Computed values

An aluminum dopant on a chromium site in barium chromium sulfide BaCrS3 [#194] (1 of 6 replaced) was studied in DFT (PBEsol), where its lattice constant a equals 6.562 Å, its lattice constant c equals 5.572 Å, its mean distance from the doped site to its 6 nearest neighbours equals 2.405 Å and its change in volume per atom equals 1.046 %. Ir substituting for Co (next to 9 Co and 3 Ni) in Co4Pd2Ni [R3m] (25% Ir) was studied in r2SCAN-L, where its density of states within about 0.4 eV of the Fermi level equals 1.169 states/eV per atom, its spin polarisation near the Fermi level equals -49.77 %, its net spin moment of the cell equals 7.181 μB and its largest spin moment on one atom equals 1.915 μB. A neutral oxygen vacancy (site 4 of 4) in Mg4SnSiO8 [#156] (42-atom host supercell) was studied in GW (G0W0 from r2SCAN), where its calculated widest gap near the Fermi level equals 4.607 eV and its calculated gap between filled and empty levels equals 4.607 eV. A neutral germanium vacancy (site 2 of 9) in Ge9Si2C [#156] (48-atom host supercell) was studied in BEEF-vdW, where its density of states within about 0.4 eV of the Fermi level equals 0.159 states/eV per atom. Within r2SCAN+rVV10, the NaGeP(11-20) surface [#186] (9.0 Å slab) is found to have an electron affinity of 3.40 eV. Within DFT (r2SCAN), the rhodium manganese telluride RhMn3Te8 [#166] is found to have a net moment of 0.74 μB/atom. the radium indium phosphide RaIn2P2 [#194] was studied in CAM-B3LYP, where its calculated widest gap near the Fermi level equals 2.675 eV and its calculated gap between filled and empty levels equals 2.675 eV. Within DFT (r2SCAN), the cadmium zinc tin selenide CdZnSnSe4 [#82] is found to have a lattice constant a of 5.841 Å and a lattice constant c of 11.28 Å.